Ca1 Ni4 P2 in No. 136 / r2SCAN / formation energy -0.72 eV/atom
Nb1 Pd1 Te2 in No. 14 / r2SCAN+rVV10 / resistivity times mean free path along worst axis 122 ×10⁻¹⁶ Ω m²
YMg3Pt2 in C2/m / r2SCAN / interband ε2 (3 eV) 8.6 / interband ε2 (5 eV) 4.7
Ca4Ag3Bi8 in P-4m2 / r2SCAN+rVV10 / reflectance (450 nm) 38 % / reflectance (550 nm) 56 % / reflectance (633 nm) 73 % / reflectance (650 nm) 73 %
Ca1 Rh6 Sb3 Si1 in No. 187 / r2SCAN / interband ε2 (3 eV) 14 / interband ε2 (5 eV) 7.8
Bi3 O2 Sr6 in No. 139 / r2SCAN+rVV10 / mean Bader basin volume (Sr) 20.5 Å³ / mean Bader basin volume (Bi) 58.9 Å³ / mean Bader basin volume (O) 19.0 Å³
C2 Cl9 La5 in No. 2 / r2SCAN / elastic constant (C11) 80.8 GPa / elastic constant (C12) 32.2 GPa / elastic constant (C13) 20.8 GPa / elastic constant (C22) 78.2 GPa / elastic constant (C23) 19.1 GPa / elastic constant (C33) 55.1 GPa
CaLaSbTe in R3m / r2SCAN+rVV10 / electron mass (in the ab plane) 0.33 m_e / electron mass (along c) 0.31 m_e